Computed values

compound  symmetry  functional  result
PtPdS<sub>4</sub>  #12  r2SCAN+rVV10  hole effective mass at 18° from the c axis 1.3 m₀; hole effective mass along the b axis 1.5 m₀; hole effective mass at 18 degrees from the direction perpendicular to the bc plane 2.0 m₀
Sn<sub>2</sub>Ni<sub>2</sub>VY  #31  DFT (r2SCAN)  hole effective mass along the b axis 0.90 m₀; m<sub>h</sub>* along c 1.6 m₀; effective hole mass parallel to a 4.8 m₀
BaDy2O4  Pnma  DFT (r2SCAN)  m<sub>h</sub>* along c 2.3 m₀; hole effective mass along the b axis 2.6 m₀; effective hole mass parallel to a 5.8 m₀
TlLiKF<sub>5</sub>  #15  DFT (r2SCAN)  hole effective mass at 2 degrees from the direction perpendicular to the bc plane 5.6 m₀; hole effective mass along the b axis 9.6 m₀
HgCa<sub>2</sub>SrF<sub>8</sub>  #47  DFT (r2SCAN)  effective hole mass parallel to a 2.4 m₀; hole effective mass along the b axis 3.7 m₀
Li<sub>2</sub>VC<sub>2</sub>O<sub>6</sub>  #14  r2SCAN+U  effective hole mass parallel to a 3.9 m₀
Ir<sub>3</sub>MgLa<sub>5</sub>O<sub>16</sub>  #2  DFT (r2SCAN)  hole effective mass at 15° from the b axis 4.6 m₀; hole band mass in a direction inclined at 13° to [100] 6.1 m₀; valence-band hole effective mass at an angle of 3° to the reciprocal axis c* 40 m₀
NiNa<sub>2</sub>RbO<sub>2</sub>  #139  DFT (r2SCAN)  m<sub>h</sub> (∥ ab) 12 m₀; m<sub>h</sub>* along c 6.5 m₀
CuRb<sub>3</sub>Br<sub>5</sub>  #72  r2SCAN+rVV10  hole effective mass along the b axis 2.0 m₀; m<sub>h</sub>* along c 2.4 m₀; effective hole mass parallel to a 23 m₀
KAs4O6At  P6/mmm  r2SCAN+rVV10  m<sub>h</sub> (∥ ab) 0.62 m₀; m<sub>h</sub>* along c 3.4 m₀
silver tetrafluoroaurate  #70  DFT (r2SCAN)  effective hole mass parallel to a 3.5 m₀; m<sub>h</sub>* along c 11 m₀; hole effective mass along the b axis 23 m₀
CrMnNaF<sub>6</sub>  #150  r2SCAN+U  m<sub>h</sub>* along c 7.7 m₀
PuCs<sub>2</sub>Br<sub>5</sub>Cl  #107  r2SCAN+rVV10  m<sub>h</sub> (∥ ab) 4.9 m₀; m<sub>h</sub>* along c 2.8 m₀
C₂H₂AgN₇O₄  P2₁2₁2₁, #19  r2SCAN+rVV10  effective hole mass parallel to a 2.8 m₀; hole effective mass along the b axis 12 m₀
SnMnSr<sub>2</sub>Cl<sub>8</sub>  #10  r2SCAN+U+rVV10  hole effective mass along a direction 2° from [101] 1.0 m₀; hole effective mass along the b axis 1.1 m₀; hole effective mass along a direction 4° from [10−1] 7.2 m₀
ordered AgTe<sub>0.5</sub>S<sub>0.5</sub>  #8  r2SCAN+rVV10  hole effective mass along a direction 3° from [10−1] 0.32 m₀; hole effective mass along a direction 17° from [101] 0.82 m₀; hole effective mass along the b axis 1.4 m₀